Calculated properties

formula & symmetry & system & method & remark & result \\
\hline
orthorhombic GaScYLaC & Pmm2 & superlattice with a 2 + 2 repeat & OFR2 & - & D(E) averaged from about 0.4 eV below to about 0.4 eV above E$_{F}$ 0.476 states/eV per atom \\
HfSSe & - & freestanding sheet & PBEsol & - & theoretical lowest direct band-gap energy E$_{dir}$ 1.637 eV \\
tetragonal ZrCo$_{2}$Si$_{2}$ & I4/mmm & - & PBEsol+DMFT & - & theoretical band gap 0.00 eV \\
paramontroseite vanadium dioxide & - & - & PBEsol+DMFT & - & largest paramagnetic-state d-shell local moment at long times 0.709 μB; largest instantaneous d-electron local moment 1.587 μB; effective mass enhancement 2.121 \\
NaRhSe2 & R-3m & - & PBEsol+DMFT & - & theoretical band gap 1.01 eV \\
tetragonal Eu$_{2}$Ca$_{2}$As$_{2}$O & I4/mmm & superlattice with a 1 + 1 repeat & SevenNet-0 (machine-learned potential) & - & elastic tensor component C$_{44}$ 14.42 GPa; highest Gamma-point phonon wavenumber of the calculated cell 299.7 cm^-1; Poisson's ratio (Voigt–Reuss–Hill average) 0.309; polycrystalline longitudinal sound velocity 3.897 km s⁻¹; transverse wave speed c$_{T}$ in a polycrystalline solid 2.047 km s⁻¹; θ$_{D}$^el 236.1 K \\
tetragonal Ag$_{2}$Au$_{8}$NbTa & P4/mmm & superlattice with a 2 + 2 repeat & PBEsol & - & D(E) averaged from about 0.4 eV below to about 0.4 eV above E$_{F}$ 0.460 states/eV per atom \\
orthorhombic Sc$_{6}$AsPS$_{4}$ & Pmmm & superlattice with a 1 + 1 repeat & BEEF-vdW & - & D(E) averaged from about 0.4 eV below to about 0.4 eV above E$_{F}$ 0.472 states/eV per atom \\
A15 Mo$_{3}$Ge & - & - & r2SCAN+rVV10 & - & D(E) averaged from about 0.4 eV below to about 0.4 eV above E$_{F}$ 0.473 states/eV per atom \\
Ca2GeSiN4 & I-4 & - & PBEsol & - & atomic volume 12.5 A^3/atom \\
monoclinic Sc$_{2}$C$_{3}$N$_{6}$ & C2/m & - & r2SCAN & - & optical reflectance for 589 nm light 19.78 %; n at 589 nm 2.602; k at 589 nm 0.000; n at 193 nm 1.532; k at 193 nm 1.282 \\
trigonal MoCs$_{2}$I$_{3}$Br$_{3}$ & P3m1 & superlattice with a 1 + 1 repeat & MS-PBEl & - & total magnetic moment per atom 0.22 μB/atom \\
orthorhombic AlTlPAs & Pmm2 & - & MS1 & - & theoretical band gap 0.33 eV \\
monoclinic TaHfTeSSe$_{2}$ & Pm & superlattice with a 1 + 1 repeat & vdW-DF3-opt1 & doubtful: it includes the strain energy of another functional's geometry & formation energy from the elements -1.01 eV atom⁻¹ \\
B2 MgLi & Pm-3m & - & WC & - & atomic volume 20.1 A^3/atom \\
orthorhombic ordered ZrTe$_{0.5}$Se$_{0.5}$ & Pmc2$_{1}$ & - & MACE-MPA-0 (machine-learned potential) & - & atomic volume 22.8 A^3/atom \\